- ReMo$_2$TaS$_4$Te$_4$ (#6): r²SCAN+rVV10 (remark: doubtful: it includes the strain energy of another functional's geometry) enthalpy of mixing ΔH$_{mix}$ from the Pm end members Mo$_3$ReS$_4$Te$_4$ and Ta$_3$ReS$_4$Te$_4$ -13.87 meV/atom